Computed values

compound & symmetry & functional & modulus of rigidity (G) [GPa] & Young's modulus of elasticity [GPa] \\
\hline
Ag10PdSb & C2/m & GGA-PBEsol & 24 & 67 \\